Computed values

Sc3S2 (space group R-3m), +2.25% shear strain between [11-20] and [0001]
functional: HSE12
density of electronic states g(E) within roughly 0.2 eV on either side of the Fermi level: 0.476 states/eV per atom
elastic strain energy: 1.942 meV per atom
stress in shear: 1.416 GPa

Re2CoGa (space group F-43m)
functional: r²SCAN
density of electronic states g(E) within roughly 0.2 eV on either side of the Fermi level: 0.223 states/eV per atom
mean Fermi velocity ⟨v_F⟩: 3.728 10⁵ m/s
electron spin polarization in an energy window around E_F: 37.32 %
largest local spin magnetic moment μ_spin: 1.652 Bohr magnetons

SrAu2Si2 (space group I4/mmm), on the lattice of SrCu2Si2
functional: LDA
density of electronic states g(E) within roughly 0.2 eV on either side of the Fermi level: 0.259 states/eV per atom

alpha-NbPd3, under biaxial strain of -0.5% in the (110) plane
functional: optB86b-vdW
density of electronic states g(E) within roughly 0.2 eV on either side of the Fermi level: 0.492 states/eV per atom
mean Fermi velocity ⟨v_F⟩: 4.477 10⁵ m/s
elastic strain energy: 0.959 meV per atom
avg. in-plane stress (+ = tension): -1.967 GPa

Nb1 S3 Se1 W1 (space group No. 156)
functional: v2-sregTM
density of electronic states g(E) within roughly 0.2 eV on either side of the Fermi level: 0.468 states/eV per atom

Cl6 Na1 Re1 (space group No. 148)
functional: rev-vdW-DF2
density of electronic states g(E) within roughly 0.2 eV on either side of the Fermi level: 0.640 states/eV per atom
electron spin polarization in an energy window around E_F: 99.99 %
largest local spin magnetic moment μ_spin: 1.527 Bohr magnetons

Ge4 Lu1 Ta1 (space group No. 38)
functional: r²SCAN
density of electronic states g(E) within roughly 0.2 eV on either side of the Fermi level: 0.253 states/eV per atom

Cu3 In2 Ni1 (space group No. 164)
functional: SCAN+rVV10
density of electronic states g(E) within roughly 0.2 eV on either side of the Fermi level: 0.297 states/eV per atom

Ba2 Bi3 P1 Zn4 (space group No. 21), under biaxial strain of -1.5% in the (001) plane
functional: r²SCAN
remark: doubtful
density of electronic states g(E) within roughly 0.2 eV on either side of the Fermi level: 0.244 states/eV per atom
elastic strain energy: 4.244 meV per atom

AlRuGa (space group Cmcm)
functional: PBEsol
remark: doubtful: the average over energy may be far from the value at the Fermi level itself, and can even change the other way
density of electronic states g(E) within roughly 0.2 eV on either side of the Fermi level: 0.214 states/eV per atom

As2 Cu2 Ti1 (space group No. 164), constrained to the Cu2HfAs2 lattice
functional: HSE12s
density of electronic states g(E) within roughly 0.2 eV on either side of the Fermi level: 0.179 states/eV per atom

N1 V2 Zr1 (space group No. 129)
functional: MS-B86bl
density of electronic states g(E) within roughly 0.2 eV on either side of the Fermi level: 0.824 states/eV per atom